PBEsol on r²SCAN+rVV10 geometries run on isolated GaN(0001) slab of 6 cation planes built from the P6_3mc wurtzite phase, 2×2 lateral supercell (A = 35 Å²), Cl⁻ anions added on the positive polar face and H⁺ cations on the negative one, 4 per face (remark: not checked against measurements; the relaxation didn't fully converge; unsure, as the film's gap is nearly or fully closed in r2SCAN+rVV10; includes the effect of the field from its faces' net charge) finished: surface excess energy per unit area relative to the parent crystal and gaseous HCl at 0 K, averaged over both sides = 0.108 J/m², energy relative to bulk wurtzite (P63mc) and isolated HCl at 0 K = 19.8 meV per cation, total-energy change per pair of compensating surface charges, relative to the bare film, with HCl consumed (negative if favored) = -3.263 eV
LDA on r²SCAN+rVV10 geometries run on a free-standing (011) film of 5 cation layers cut from polar orthorhombic (Pmn21) HfO2, indexed on a 3.4 × 5.1 × 3.8 Å cell, with 1 HF taken up on each face per 43 Å² cell, faces named by its polarization as cut (remark: not checked against measurements; the film left that phase as it relaxed, and what it became depends on the search) finished: surface excess energy per unit area relative to the parent crystal and gaseous HF at 0 K, averaged over both sides = 0.263 J/m², E_form from bulk monoclinic P21/c and free molecular HF at 0 K = 172.2 meV per cation